Formula, Case, Method, Remark, Result
a free-standing (011) film of 8 cation layers cut from polar orthorhombic (Pca21) HfO2, "polar axis c, with 1 × (F⁻ added on the positive face and H⁺ added on the negative face) per 37 Å² cell", r2SCAN+rVV10, not checked against measurements; sensitive to the arrangement of H; the k-mesh can miss a band edge, ionisation potential at the positive polar surface 8.22 eV; IE of the P⁻ face 5.66 eV; EA (positive polar face) 4.12 eV; Eea (negatively polarised face) 1.57 eV; calculated E_gap (counting any surface states) 4.09 eV
"substrate-free ZrO2 film with a thickness of 6 cation layers, cut parallel to the (100) plane of the polar Pca21 crystal", "polar axis along c, 2 NH3 adsorbed on each surface per 26 Å² cell", one-shot HSE06 on r2SCAN+rVV10 orbitals and geometries, not checked against measurements; sensitive to the arrangement of H; the k-mesh can miss a band edge, energy from the valence band maximum to the vacuum level (average of both surfaces) 5.21 eV